Relaxed structures from a DFT study of these cases:
- interstitial S in ZrSi2 (Cmcm)
- a neutral Si vacancy in ZrSi2 (Cmcm); the lowest of the inequivalent Si sites
- S trapped at a vacancy of Si in ZrSi2 (Cmcm); the lowest of the inequivalent Si sites
- a neutral Zr vacancy in ZrSi2 (Cmcm)
- S trapped at a vacancy of Zr in ZrSi2 (Cmcm)
- S migration by the interstitial mechanism in ZrSi2 (Cmcm); at rest S takes a site of Si and pushes that atom out

They can include metastable forms, forms that only their symmetry keeps from distorting, and reference structures, such as a clean host or a free molecule. Many lattices were held, and may come from another functional. Learned potentials proposed many of the starting structures, and made any amorphous part.

A supercell (1 S, 80 Si and 40 Zr atoms), relaxed in r2SCAN:
121
Lattice="-9.219 -7.4335 -7.3321 -9.219 -7.4335 7.3321 -9.219 7.4335 7.3321" pbc="T T T"
Si -11.074 -6.664 -4.575
Si -14.734 -8.188 -2.749
Si -11.061 -8.199 -2.749
Zr -12.918 -5.853 -2.749
Zr -9.216 -5.861 -2.75
Si -14.775 -3.717 -2.749
Si -11.07 -3.73 -2.749
Si -7.373 -3.726 -2.749
Si -14.683 -11.141 -0.869
Zr -16.574 -9.009 -0.916
Zr -12.891 -9 -0.91
Si -14.758 -6.669 -0.909
Si -11.074 -6.664 -0.924
Si -16.616 -3.702 -0.926
Si -12.938 -3.707 -0.933
Si -9.217 -3.714 -0.938
Si -5.498 -3.704 -0.941
Zr -14.764 -1.567 -0.922
Zr -11.066 -1.59 -0.911
Zr -7.373 -1.578 -0.919
Zr -3.677 -1.553 -0.922
Si -18.451 -8.219 0.909
Si -14.752 -8.207 0.917
Si -11.062 -8.19 0.919
Zr -16.608 -5.859 0.915
Zr -12.924 -5.861 0.918
Zr -9.212 -5.888 0.876
Si -18.443 -3.713 0.911
Si -14.794 -3.721 0.884
Si -11.114 -3.735 0.902
Si -7.318 -3.724 0.882
Si -16.59 -0.759 0.915
Si -12.906 -0.785 0.922
Si -9.232 -0.786 0.925
Si -5.533 -0.774 0.916
Si -1.843 -0.756 0.914
Zr -18.431 -13.321 0.957
Si -16.537 -11.158 0.952
Si -9.186 -3.741 2.427
Zr -20.285 -9.023 2.745
Si -18.445 -6.684 2.749
Si -20.269 -3.707 2.745
Si -16.619 -3.713 2.746
Si -13.059 -3.718 2.669
Si -5.464 -3.707 2.703
Zr -18.436 -1.566 2.748
Zr -14.769 -1.576 2.744
Zr -7.355 -1.576 2.75
Zr -3.672 -1.566 2.744
Si -12.899 0.759 2.741
Si -9.233 0.805 2.718
Si -5.539 0.764 2.743
Si -18.436 -11.147 2.771
Si -14.718 -11.137 2.774
Zr -16.592 -9.012 2.752
Zr -12.897 -8.987 2.755
Si -14.767 -6.681 2.754
Si -11.049 -6.646 2.755
Zr -11.085 -1.621 2.752
Si -16.58 0.767 2.755
Si -22.116 -8.211 4.583
Si -18.445 -8.213 4.583
Si -14.766 -8.215 4.583
Si -11.05 -8.161 4.583
Zr -23.916 -5.888 4.583
Zr -20.273 -5.863 4.583
Zr -16.616 -5.869 4.583
Zr -12.975 -5.858 4.583
Zr -9.165 -5.737 4.583
Si -22.076 -3.719 4.583
Si -18.44 -3.72 4.583
Si -14.806 -3.73 4.583
S -11.483 -3.661 4.583
Si -6.997 -3.742 4.583
Si -9.172 -2.957 4.582
Si -16.592 -0.761 4.583
Si -12.93 -0.733 4.583
Si -9.243 -0.598 4.583
Zr -14.739 1.589 4.583
Zr -11.065 1.6 4.583
Zr -7.383 1.59 4.583
Si -12.895 3.726 4.583
Si -9.22 3.728 4.583
Si -22.109 -6.69 6.421
Si -18.445 -6.685 6.417
Si -14.767 -6.681 6.412
Si -25.81 -6.645 6.416
Si -11.049 -6.645 6.41
Si -20.269 -3.707 6.42
Si -16.619 -3.713 6.42
Zr -18.436 -1.566 6.418
Zr -14.769 -1.576 6.422
Zr -11.085 -1.621 6.415
Si -16.579 0.767 6.41
Si -12.899 0.76 6.425
Si -9.233 0.805 6.448
Si -11.055 3.74 6.413
Zr -9.219 5.876 6.42
Si -13.06 -3.718 6.496
Si -9.186 -3.741 6.739
Zr -12.924 -5.861 8.248
Zr -20.282 -5.849 8.242
Si -12.906 -0.785 8.244
Zr -14.731 1.581 8.244
Si -12.877 3.725 8.222
Zr -23.95 -5.853 8.254
Zr -16.608 -5.859 8.25
Si -22.096 -3.708 8.276
Si -18.443 -3.713 8.255
Si -14.794 -3.721 8.281
Si -11.114 -3.735 8.263
Si -16.59 -0.76 8.251
Zr -11.063 1.585 8.256
Si -20.274 -3.694 10.085
Si -16.616 -3.702 10.092
Si -12.938 -3.707 10.099
Zr -18.438 -1.557 10.078
Zr -14.764 -1.567 10.088
Si -12.89 0.743 10.077
Si -16.591 0.788 10.082
Si -16.608 -0.723 11.915

A supercell (1 S, 80 Si and 40 Zr atoms), relaxed in r2SCAN:
121
Lattice="-9.219 -7.4335 -7.3321 -9.219 -7.4335 7.3321 -9.219 7.4335 7.3321" pbc="T T T"
Si -11.063 -6.682 -4.566
Si -14.75 -8.185 -2.754
Si -11.063 -8.215 -2.744
Zr -12.912 -5.859 -2.736
Zr -9.214 -5.859 -2.736
Si -14.785 -3.729 -2.724
Si -11.063 -3.729 -2.713
Si -7.341 -3.729 -2.724
Si -14.726 -11.141 -0.911
Zr -16.56 -8.982 -0.917
Zr -12.907 -9.009 -0.918
Si -14.752 -6.657 -0.917
Si -11.063 -6.676 -0.916
Si -16.62 -3.718 -0.925
Si -12.915 -3.703 -0.927
Si -9.21 -3.703 -0.927
Si -5.506 -3.717 -0.925
Zr -14.766 -1.577 -0.926
Zr -11.063 -1.569 -0.926
Zr -7.361 -1.577 -0.926
Zr -3.684 -1.58 -0.917
Zr -18.438 -13.291 0.948
Si -18.445 -8.222 0.92
Si -14.746 -8.185 0.917
Si -11.063 -8.226 0.906
Zr -16.613 -5.869 0.91
Zr -12.907 -5.861 0.907
Zr -9.219 -5.861 0.908
Si -18.45 -3.735 0.913
Si -14.793 -3.725 0.883
Si -11.063 -3.728 0.872
Si -7.333 -3.725 0.883
Si -12.913 -0.764 0.901
Si -9.213 -0.764 0.901
Si -16.598 -0.749 0.918
Si -5.528 -0.748 0.918
Si -16.549 -11.156 0.967
Si -1.844 -0.83 0.957
Si -12.997 -3.71 2.615
Si -9.13 -3.709 2.616
Zr -12.91 -9.009 2.746
Si -14.744 -6.651 2.749
Si -11.063 -6.705 2.734
Si -20.282 -3.721 2.746
Si -16.615 -3.72 2.727
Si -5.511 -3.72 2.727
Zr -14.755 -1.581 2.738
Zr -11.063 -1.581 2.679
Zr -7.37 -1.581 2.738
Si -12.898 0.746 2.747
Si -9.229 0.745 2.747
Si -14.722 -11.15 2.773
Si -18.384 -11.142 2.807
Zr -20.282 -8.979 2.795
Zr -16.58 -9.008 2.757
Si -18.432 -6.671 2.751
Zr -18.432 -1.585 2.755
Zr -3.694 -1.585 2.755
Si -16.592 0.776 2.752
Si -5.534 0.776 2.752
S -11.064 -3.768 4.169
Si -11.063 -8.269 4.549
Si -14.772 -3.721 4.534
Si -7.354 -3.72 4.534
Si -22.141 -8.19 4.591
Si -18.423 -8.191 4.591
Si -14.745 -8.178 4.585
Zr -23.967 -5.853 4.579
Zr -20.282 -5.861 4.582
Zr -16.597 -5.853 4.579
Zr -12.905 -5.819 4.574
Zr -9.222 -5.817 4.574
Si -22.123 -3.728 4.581
Si -18.441 -3.729 4.581
Si -16.595 -0.751 4.578
Si -12.879 -0.791 4.583
Si -9.248 -0.792 4.583
Zr -14.734 1.569 4.588
Zr -11.063 1.574 4.578
Zr -7.392 1.569 4.588
Si -12.896 3.704 4.586
Si -9.23 3.704 4.586
Si -11.063 -6.842 6.416
Si -22.13 -6.659 6.414
Si -18.434 -6.659 6.414
Si -25.821 -6.649 6.416
Si -14.743 -6.649 6.415
Si -11.063 -4.479 6.446
Si -20.282 -3.714 6.417
Si -16.619 -3.708 6.421
Si -13.233 -3.693 6.447
Si -8.893 -3.693 6.447
Zr -18.438 -1.576 6.414
Zr -14.785 -1.549 6.415
Si -12.89 0.729 6.413
Si -9.236 0.728 6.413
Si -16.593 0.776 6.415
Si -11.063 3.709 6.416
Zr -9.223 5.854 6.416
Zr -11.063 -1.685 6.453
Zr -20.282 -5.849 8.241
Si -22.12 -3.722 8.25
Si -16.599 -0.751 8.249
Zr -14.732 1.565 8.243
Zr -11.063 1.557 8.25
Si -12.895 3.699 8.245
Zr -23.957 -5.855 8.255
Zr -16.608 -5.855 8.255
Zr -12.907 -5.858 8.28
Si -18.444 -3.722 8.25
Si -14.796 -3.723 8.299
Si -12.9 -0.789 8.253
Si -11.062 -3.709 8.622
Si -20.282 -3.714 10.082
Si -16.623 -3.717 10.105
Si -12.961 -3.709 10.139
Zr -18.435 -1.576 10.077
Zr -14.765 -1.574 10.089
Si -16.601 0.783 10.081
Si -12.913 0.763 10.083
Si -16.601 -0.743 11.917

A supercell (1 S, 79 Si and 40 Zr atoms), relaxed in r2SCAN:
120
Lattice="-9.219 -7.4335 -7.3321 -9.219 -7.4335 7.3321 -9.219 7.4335 7.3321" pbc="T T T"
Si -11.06 -6.674 -4.586
Si -11.056 -8.2 -2.751
Zr -12.903 -5.864 -2.75
Zr -9.225 -5.861 -2.754
Si -14.749 -3.724 -2.755
Si -11.074 -3.724 -2.756
Si -7.473 -3.722 -2.841
Si -14.749 -8.199 -2.746
Si -14.749 -11.139 -0.916
Zr -16.596 -9.008 -0.916
Zr -12.903 -9.008 -0.916
Si -14.749 -6.666 -0.917
Si -11.061 -6.673 -0.916
Si -16.593 -3.712 -0.917
Si -12.906 -3.712 -0.916
Si -9.209 -3.716 -0.917
S -5.531 -3.708 -0.916
Zr -14.749 -1.576 -0.916
Zr -11.063 -1.579 -0.916
Zr -7.372 -1.628 -0.916
Zr -3.69 -1.628 -0.917
Zr -18.441 -13.294 0.912
Si -16.598 -11.157 0.908
Si -18.443 -8.2 0.918
Si -14.749 -8.199 0.913
Si -11.056 -8.2 0.918
Zr -16.596 -5.863 0.917
Zr -12.903 -5.863 0.917
Zr -9.225 -5.861 0.921
Si -18.425 -3.724 0.924
Si -14.749 -3.724 0.922
Si -11.074 -3.724 0.923
Si -16.59 -0.759 0.918
Si -12.909 -0.759 0.918
Si -9.214 -0.776 0.909
Si -5.53 -0.757 0.925
Si -1.847 -0.776 0.909
Si -7.473 -3.722 1.008
Si -18.455 -11.145 2.735
Zr -20.294 -9.01 2.747
Zr -16.598 -9.006 2.742
Zr -12.901 -9.006 2.742
Si -14.749 -6.662 2.743
Si -5.53 -3.697 2.741
Zr -14.749 -1.584 2.743
Si -9.22 0.759 2.746
Si -14.75 -11.131 2.758
Si -18.439 -6.674 2.753
Si -11.06 -6.675 2.753
Si -20.263 -3.711 2.764
Si -16.591 -3.715 2.751
Si -12.908 -3.715 2.751
Si -9.236 -3.711 2.765
Zr -18.424 -1.576 2.752
Zr -11.075 -1.577 2.752
Zr -7.379 -1.573 2.757
Zr -3.682 -1.573 2.757
Si -16.582 0.778 2.755
Si -12.917 0.778 2.755
Si -5.53 0.771 2.756
Si -12.807 3.712 4.491
Si -22.128 -8.193 4.582
Si -18.433 -8.21 4.59
Si -14.75 -8.191 4.574
Si -11.066 -8.21 4.59
Zr -23.968 -5.851 4.579
Zr -20.277 -5.86 4.587
Zr -16.592 -5.87 4.584
Zr -12.908 -5.87 4.585
Zr -9.222 -5.86 4.587
Si -22.12 -3.724 4.591
Si -18.424 -3.725 4.595
Si -14.749 -3.731 4.583
Si -11.075 -3.725 4.595
Si -7.379 -3.724 4.591
Si -16.58 -0.753 4.58
Si -12.919 -0.753 4.58
Si -9.223 -0.767 4.581
Zr -14.75 1.634 4.593
Zr -11.055 1.572 4.578
Zr -7.377 1.57 4.582
Si -9.206 3.71 4.576
Si -25.808 -6.667 6.416
Si -22.129 -6.668 6.416
Si -18.443 -6.673 6.416
Si -14.75 -6.68 6.416
Si -11.056 -6.672 6.415
Si -20.275 -3.71 6.416
Si -16.59 -3.717 6.416
Si -12.91 -3.717 6.416
Si -9.224 -3.71 6.415
Zr -18.428 -1.577 6.416
Zr -14.75 -1.585 6.416
Zr -11.071 -1.577 6.416
Si -16.593 0.762 6.416
Si -12.906 0.762 6.415
Si -9.219 0.761 6.415
Si -11.071 3.717 6.415
Zr -9.216 5.854 6.416
Zr -20.277 -5.86 8.244
Zr -16.592 -5.87 8.247
Zr -12.908 -5.871 8.247
Si -22.12 -3.724 8.24
Si -18.424 -3.725 8.237
Si -14.749 -3.731 8.248
Si -11.075 -3.725 8.236
Zr -14.75 1.635 8.238
Zr -23.968 -5.851 8.252
Si -16.58 -0.753 8.251
Si -12.919 -0.753 8.251
Zr -11.055 1.573 8.253
Si -12.807 3.712 8.34
Si -20.263 -3.711 10.067
Si -16.591 -3.715 10.081
Si -12.908 -3.715 10.081
Zr -18.424 -1.577 10.079
Zr -14.749 -1.585 10.088
Si -16.582 0.778 10.076
Si -12.917 0.778 10.076
Si -16.59 -0.759 11.914

A supercell (1 S, 80 Si and 39 Zr atoms), relaxed in r2SCAN:
120
Lattice="-9.219 -7.4335 -7.3321 -9.219 -7.4335 7.3321 -9.219 7.4335 7.3321" pbc="T T T"
Si -11.051 -6.701 -4.596
Zr -12.906 -5.862 -2.756
Zr -9.223 -5.855 -2.754
Si -14.742 -3.723 -2.755
Si -11.07 -3.723 -2.755
Si -7.407 -3.705 -2.792
Si -14.759 -8.184 -2.738
Si -11.053 -8.184 -2.738
Si -14.758 -11.14 -0.917
Zr -16.602 -9 -0.916
Zr -12.906 -9.006 -0.916
Si -14.75 -6.654 -0.916
Si -11.061 -6.654 -0.916
Si -5.706 -3.784 -0.918
Si -16.593 -3.709 -0.916
Si -12.906 -3.713 -0.916
Si -9.219 -3.709 -0.916
S -3.689 -2.606 -0.91
Zr -14.755 -1.576 -0.916
Zr -11.057 -1.576 -0.916
Zr -7.39 -1.574 -0.916
Zr -18.441 -13.291 0.906
Si -16.612 -11.158 0.907
Si -18.436 -8.201 0.917
Si -14.758 -8.185 0.906
Si -11.054 -8.185 0.906
Zr -16.589 -5.856 0.922
Zr -12.906 -5.863 0.925
Zr -9.223 -5.855 0.922
Si -14.742 -3.723 0.923
Si -11.07 -3.723 0.923
Si -16.596 -0.758 0.919
Si -12.906 -0.765 0.914
Si -9.216 -0.758 0.919
Si -5.451 -0.804 0.892
Si -1.923 -0.804 0.893
Si -18.406 -3.705 0.959
Si -7.406 -3.705 0.959
Si -18.449 -11.147 2.736
Si -14.79 -11.132 2.716
Zr -20.284 -9.004 2.747
Zr -16.597 -8.996 2.746
Zr -12.906 -9.015 2.705
Si -5.542 0.732 2.736
Si -16.596 0.773 2.749
Si -12.906 0.771 2.745
Si -9.216 0.773 2.749
Si -18.435 -6.661 2.75
Si -14.761 -6.704 2.766
Si -11.051 -6.704 2.766
Si -20.242 -3.698 2.783
Si -16.582 -3.713 2.763
Si -12.906 -3.714 2.758
Si -9.23 -3.713 2.763
Si -5.569 -3.698 2.783
Zr -18.434 -1.562 2.754
Zr -14.748 -1.571 2.752
Zr -11.065 -1.571 2.752
Zr -7.378 -1.562 2.754
Zr -3.687 -1.58 2.797
Si -12.906 3.662 4.419
Si -9.187 3.728 4.541
Si -22.125 -8.2 4.585
Si -18.435 -8.192 4.581
Si -14.669 -8.241 4.609
Si -11.142 -8.241 4.609
Zr -23.977 -5.857 4.591
Zr -20.273 -5.857 4.591
Zr -16.59 -5.858 4.594
Zr -12.906 -5.864 4.571
Zr -9.222 -5.858 4.594
Si -22.125 -3.73 4.593
Si -18.42 -3.725 4.592
Si -14.746 -3.728 4.591
Si -11.066 -3.728 4.591
Si -7.392 -3.725 4.592
Si -16.595 -0.767 4.582
Si -12.906 -0.757 4.583
Si -9.218 -0.767 4.582
Zr -14.76 1.587 4.569
Zr -11.052 1.587 4.57
Zr -7.37 1.578 4.578
Si -25.814 -6.665 6.416
Si -22.125 -6.668 6.415
Si -18.436 -6.665 6.416
Si -14.723 -6.742 6.416
Si -11.089 -6.743 6.416
Si -20.273 -3.706 6.415
Si -16.583 -3.71 6.416
Si -12.906 -3.717 6.416
Si -9.229 -3.71 6.416
Zr -18.429 -1.567 6.416
Zr -14.749 -1.568 6.416
Zr -11.063 -1.568 6.416
Si -16.596 0.769 6.416
Si -12.906 0.778 6.415
Si -9.216 0.769 6.416
Si -10.888 3.652 6.414
Zr -9.203 5.86 6.416
Zr -23.977 -5.857 8.24
Zr -20.273 -5.857 8.24
Zr -16.59 -5.858 8.238
Si -22.125 -3.73 8.239
Si -18.419 -3.725 8.239
Si -14.746 -3.727 8.24
Si -11.066 -3.727 8.24
Si -16.595 -0.767 8.25
Si -12.906 -0.758 8.248
Zr -12.906 -5.864 8.261
Zr -14.76 1.586 8.262
Zr -11.052 1.586 8.261
Si -12.906 3.662 8.414
Si -20.241 -3.698 10.048
Si -16.583 -3.713 10.069
Si -12.906 -3.714 10.074
Zr -18.434 -1.562 10.078
Zr -14.747 -1.571 10.079
Si -16.596 0.772 10.082
Si -12.906 0.77 10.086
Si -16.596 -0.758 11.913

A supercell (1 S, 80 Si and 39 Zr atoms), relaxed in r2SCAN:
120
Lattice="-9.219 -7.4335 -7.3321 -9.219 -7.4335 7.3321 -9.219 7.4335 7.3321" pbc="T T T"
Si -11.055 -6.734 -4.628
Si -14.753 -8.201 -2.759
Si -11.061 -8.201 -2.759
Zr -12.907 -5.873 -2.768
Zr -9.233 -5.867 -2.757
Si -14.744 -3.731 -2.756
Si -11.07 -3.731 -2.756
Si -7.391 -3.72 -2.74
S -3.686 -2.079 -1.943
Si -14.751 -11.144 -0.924
Zr -16.587 -9.005 -0.91
Zr -12.907 -9.008 -0.93
Si -14.747 -6.667 -0.926
Si -11.067 -6.668 -0.926
Si -16.584 -3.72 -0.918
Si -12.907 -3.718 -0.922
Si -9.229 -3.72 -0.918
Zr -14.753 -1.579 -0.919
Zr -11.061 -1.579 -0.919
Zr -7.409 -1.574 -0.905
Si -5.614 -3.706 -0.84
Si -5.428 -0.871 0.833
Si -1.947 -0.871 0.834
Zr -18.43 -13.289 0.904
Si -16.612 -11.156 0.905
Si -18.426 -8.204 0.924
Si -14.751 -8.189 0.915
Si -11.063 -8.189 0.915
Zr -16.58 -5.866 0.921
Zr -12.907 -5.864 0.925
Zr -9.233 -5.866 0.921
Si -18.414 -3.737 0.927
Si -14.745 -3.725 0.921
Si -11.069 -3.725 0.921
Si -7.399 -3.737 0.927
Si -16.592 -0.756 0.919
Si -12.907 -0.774 0.915
Si -9.222 -0.756 0.919
Si -14.79 -11.15 2.717
Si -18.438 -11.148 2.75
Zr -12.907 -9.008 2.711
Si -18.435 -6.658 2.748
Zr -18.445 -1.572 2.734
Zr -7.369 -1.572 2.734
Zr -3.688 -1.585 2.749
Si -5.54 0.7 2.704
Zr -20.274 -9.01 2.752
Zr -16.575 -9.007 2.768
Si -14.753 -6.668 2.77
Si -11.06 -6.668 2.77
Si -20.285 -3.718 2.75
Si -16.588 -3.709 2.752
Si -12.907 -3.704 2.755
Si -9.225 -3.708 2.752
Si -5.528 -3.718 2.75
Zr -14.751 -1.569 2.751
Zr -11.063 -1.569 2.751
Si -12.907 0.748 2.759
Si -16.598 0.768 2.753
Si -9.216 0.768 2.753
Si -12.907 3.491 4.318
Si -22.126 -8.206 4.582
Si -18.436 -8.187 4.583
Si -14.713 -8.182 4.626
Si -11.1 -8.182 4.626
Zr -23.971 -5.862 4.585
Zr -20.281 -5.861 4.585
Zr -16.617 -5.832 4.59
Zr -12.907 -5.824 4.568
Zr -9.197 -5.832 4.59
Si -22.126 -3.729 4.572
Si -18.436 -3.722 4.573
Si -14.758 -3.712 4.588
Si -11.055 -3.712 4.587
Si -7.377 -3.722 4.573
Si -16.609 -0.774 4.582
Si -12.907 -0.775 4.593
Si -9.205 -0.774 4.582
Zr -14.772 1.571 4.6
Zr -11.042 1.571 4.6
Zr -7.362 1.567 4.575
Si -9.203 3.713 4.592
Si -25.804 -6.66 6.419
Si -22.126 -6.675 6.416
Si -18.448 -6.66 6.419
Si -14.729 -6.71 6.423
Si -11.084 -6.71 6.423
Si -20.281 -3.711 6.408
Si -16.594 -3.7 6.412
Si -12.907 -3.702 6.423
Si -9.22 -3.7 6.412
Zr -18.446 -1.572 6.422
Zr -14.757 -1.566 6.422
Zr -11.056 -1.566 6.422
Si -16.61 0.769 6.422
Si -12.907 0.76 6.43
Si -9.204 0.769 6.423
Zr -9.185 5.86 6.427
Si -10.98 3.727 6.492
Zr -16.603 -5.856 8.236
Si -22.126 -3.729 8.204
Si -18.42 -3.722 8.236
Si -14.755 -3.724 8.245
Si -11.059 -3.724 8.245
Si -12.907 3.741 8.206
Zr -23.968 -5.858 8.25
Zr -20.284 -5.858 8.25
Zr -12.907 -5.861 8.254
Si -16.606 -0.77 8.255
Si -12.907 -0.777 8.257
Zr -14.752 1.563 8.26
Zr -11.062 1.563 8.26
Si -20.243 -3.717 10.049
Si -16.595 -3.715 10.082
Si -12.907 -3.72 10.07
Zr -18.458 -1.574 10.1
Zr -14.758 -1.576 10.084
Si -16.598 0.775 10.08
Si -12.907 0.765 10.085
Si -16.597 -0.753 11.915

A supercell (1 S, 80 Si and 39 Zr atoms), relaxed in r2SCAN:
120
Lattice="-9.219 -7.4335 -7.3321 -9.219 -7.4335 7.3321 -9.219 7.4335 7.3321" pbc="T T T"
Si -11.067 -6.718 -4.625
Si -14.747 -8.173 -2.752
Si -11.078 -8.204 -2.752
Zr -12.894 -5.851 -2.763
Zr -9.234 -5.862 -2.768
Si -11.065 -3.719 -2.753
Si -7.396 -3.718 -2.759
Si -14.751 -3.722 -2.747
Si -14.758 -11.142 -0.916
Zr -16.584 -8.995 -0.918
Zr -12.906 -9.005 -0.915
Si -11.07 -6.676 -0.924
Si -14.737 -6.648 -0.912
Si -5.611 -3.777 -0.905
Si -16.586 -3.712 -0.921
Si -12.907 -3.707 -0.914
Si -9.233 -3.717 -0.919
Zr -14.776 -1.573 -0.922
Zr -11.061 -1.574 -0.918
Zr -7.36 -1.58 -0.924
Si -4.06 -2.016 -0.183
Zr -18.47 -13.255 0.885
Si -16.607 -11.148 0.921
Si -18.422 -8.211 0.923
Si -14.745 -8.178 0.926
Si -11.072 -8.175 0.937
Zr -16.589 -5.852 0.917
Zr -12.89 -5.864 0.939
Zr -9.251 -5.867 0.929
Si -18.424 -3.711 0.916
Si -14.744 -3.724 0.914
Si -11.068 -3.723 0.919
Si -7.395 -3.735 0.919
Si -1.898 -0.881 0.903
Si -16.623 -0.77 0.91
Si -12.918 -0.773 0.91
Si -9.211 -0.769 0.909
Si -5.579 -0.628 0.916
Si -18.438 -11.136 2.74
Si -14.758 -11.135 2.732
Si -18.436 -6.668 2.748
Zr -14.764 -1.566 2.741
Zr -11.061 -1.564 2.742
Zr -7.368 -1.573 2.743
Zr -3.714 -1.596 2.722
Si -16.613 0.767 2.741
Si -12.915 0.759 2.745
Si -9.211 0.767 2.743
Zr -20.28 -9.002 2.755
Zr -16.578 -8.994 2.765
Zr -12.904 -9.023 2.762
Si -14.743 -6.667 2.775
Si -20.262 -3.717 2.774
Si -16.595 -3.703 2.751
Si -12.907 -3.704 2.757
Si -9.228 -3.711 2.757
Si -5.569 -3.732 2.781
Zr -18.455 -1.571 2.754
Si -5.51 0.835 2.755
Si -11.059 -6.856 2.87
Si -12.882 3.629 4.509
Si -22.138 -8.211 4.589
Si -18.426 -8.198 4.583
Si -14.655 -8.174 4.635
Zr -23.991 -5.864 4.587
Zr -20.287 -5.861 4.588
Zr -16.609 -5.829 4.577
Zr -12.883 -5.808 4.593
Zr -9.248 -5.826 4.606
Si -22.137 -3.734 4.6
Si -18.436 -3.72 4.592
Si -14.74 -3.713 4.577
Si -11.061 -3.683 4.583
Si -7.402 -3.722 4.591
Si -16.611 -0.77 4.579
Si -12.916 -0.78 4.575
Si -9.204 -0.774 4.573
Zr -11.052 1.543 4.57
Zr -14.756 1.578 4.589
Zr -7.367 1.573 4.58
Si -9.203 3.704 4.577
Si -11.911 -9.126 5.293
Si -25.834 -6.664 6.423
Si -22.14 -6.67 6.415
Si -18.435 -6.67 6.411
S -11.031 -6.749 6.36
Si -14.744 -6.59 6.386
Si -20.288 -3.712 6.415
Si -16.602 -3.692 6.411
Si -12.893 -3.666 6.41
Si -9.226 -3.668 6.416
Zr -18.461 -1.568 6.42
Zr -14.763 -1.565 6.416
Zr -11.058 -1.537 6.414
Si -12.915 0.746 6.418
Si -16.622 0.757 6.42
Si -9.204 0.76 6.414
Si -11.002 3.658 6.383
Zr -9.269 5.844 6.418
Zr -20.286 -5.87 8.235
Zr -16.603 -5.831 8.238
Zr -12.868 -5.804 8.221
Si -22.134 -3.73 8.242
Si -18.441 -3.719 8.248
Si -11.061 -3.678 8.244
Zr -11.054 1.555 8.247
Zr -23.983 -5.855 8.25
Si -14.75 -3.708 8.252
Si -16.624 -0.79 8.259
Si -12.915 -0.788 8.256
Zr -14.778 1.538 8.261
Si -12.904 3.523 8.429
Si -20.271 -3.736 10.051
Si -16.599 -3.702 10.075
Si -12.909 -3.7 10.066
Zr -18.455 -1.588 10.087
Zr -14.772 -1.571 10.094
Si -12.914 0.746 10.087
Si -16.628 0.762 10.086
Si -16.664 -0.752 11.92
